- hexagonal SiC (4H, P6₃mc) with 3.0×10²¹ V atoms/cm³ occupying 6.25% of the Si positions, periodic array of neutral dopants, site beside 4 C (quasi-cubic), at the undoped r2SCAN lattice, no spin-orbit coupling: TASK on r2SCAN geometries (remark: not checked against measurements) spin magnetic moment per dopant atom 1 Bohr magnetons, μ(V) 1.11 Bohr magnetons, spin moment on the atoms adjacent to V -0.20 Bohr magnetons
- InGaZnO4:Ta (R3m, 11.1% substitution on the Zn site, [Ta] = 1.4×10²¹ cm⁻³), Ga and Zn separated into different layers, periodic neutral dopants, undoped r2SCAN lattice parameters, site sym. m: r2SCAN meta-GGA (remark: not checked against measurements; another form is close in energy, and other methods may prefer it) spin magnetic moment per dopant atom 1.05 Bohr magnetons, average relative change in lattice parameter for an unconstrained cell 0.681 %, fractional change in the c lattice constant if the supercell were relaxed 1.019 %, strain normal to the c axis if the cell were allowed to relax 0.512 %, linear lattice dilation per unit dopant density 5.00 Å^3, theoretical bandgap shift caused solely by the dopants' lattice strain -0.087 eV
- O-doped AlSb (F-43m, 5.4×10²⁰ cm⁻³, 3.12% of Sb sites substituted), dopants neutral and periodically arranged, cell fixed at undoped r2SCAN+rVV10, Wyckoff site symmetry 3m, no SOC: LAK on r2SCAN geometries (remark: not checked against measurements) spin magnetic moment per dopant atom 1 Bohr magnetons, μ(O) 0.04 Bohr magnetons, spin moment on the atoms adjacent to O 0.17 Bohr magnetons
- AlSb (F-43m) with Ge on 3.12% of the Al sites (5.4×10²⁰ cm⁻³), periodic array of neutral dopants, at the undoped r2SCAN+rVV10 lattice, no spin-orbit coupling: TASK on r2SCAN geometries (remark: not checked against measurements) spin magnetic moment per dopant atom 0.87 Bohr magnetons, μ(Ge) 0.14 Bohr magnetons, spin moment on the atoms adjacent to Ge 0.34 Bohr magnetons
- GaN (hexagonal, P63mc) with 2.78% Hg occupancy on the Ga site (1.2×10²¹ cm⁻³), periodically repeated neutral dopants, lattice constants fixed at the undoped r2SCAN values, no SOC: TASK on r2SCAN geometries (remark: not checked against measurements; its carriers are neither clearly free nor bound) spin magnetic moment per dopant atom 1 Bohr magnetons, μ(Hg) 0.08 Bohr magnetons, spin moment on the atoms adjacent to Hg 0.51 Bohr magnetons
- HfS2 (P-3m1) with 2.08% V substitution for Hf (3.1×10²⁰ cm⁻³), neutral dopants periodically arranged in the layered bulk, cell fixed to the undoped r2SCAN+rVV10 one, spin-orbit interaction omitted: LAK on r2SCAN+rVV10 geometries (remark: not checked against measurements) spin magnetic moment per dopant atom 1 Bohr magnetons, μ(V) 1.08 Bohr magnetons, spin moment on the atoms adjacent to V -0.11 Bohr magnetons
- BAs (space group F-43m) doped with O to 2.3×10²¹ cm⁻³ (6.25% substitution of As), periodic doping, neutral dopants in a C2v configuration, cell held at the pristine r2SCAN size and shape, no spin-orbit interaction: HSE06 on r2SCAN geometries (remark: not checked against measurements) spin magnetic moment per dopant atom 1 Bohr magnetons, μ(O) 0.03 Bohr magnetons, spin moment on the atoms adjacent to O 0.35 Bohr magnetons
- GaP (space group F-43m) doped with Ge to 1.5×10²¹ cm⁻³ (6.25% substitution of Ga), periodically repeated neutral dopants, lattice constants fixed at the undoped r2SCAN values, no SOC: HSE06 on r2SCAN geometries (remark: not checked against measurements; unreliable, as the coarse k-mesh may polarize the carriers falsely; its carriers are neither clearly free nor bound) spin magnetic moment per dopant atom 0.89 Bohr magnetons, μ(Ge) 0.10 Bohr magnetons, spin moment on the atoms adjacent to Ge 0.14 Bohr magnetons